DFT results

r²SCAN+rVV10 gives Mg2MoSe3 [#129] (remark: the magnetic order is undecided) a net spin moment of 0.03 μ_B/atom.

r2SCAN gives Ba2CaRuSb3 [P3m1] a volume of 35.5 Å³ per atom.